Simulation summary

Q: What does r2SCAN+rVV10 give for Ca1 F6 Zr1 (No. 84) (remark: the crystal is unstable)?
A: The hydrolysis energy (forming HF) is 0.78 eV per H₂O.

Q: What does r2SCAN+U give for Co1 F6 K3 (No. 14) (anion: F)?
A: The hydrolysis energy (forming HF) is -0.20 eV per H₂O.

Q: What does optB86b-vdW give for PbSnF8 (Cmmm) (anion: F)?
A: The hydrolysis energy (forming HF) is -1.50 eV per H₂O.

Q: What does r2SCAN+rVV10 give for F4 Mn1 Na1 (No. 12) (anion: F)?
A: The hydrolysis energy (forming HF) is 0.30 eV per H₂O.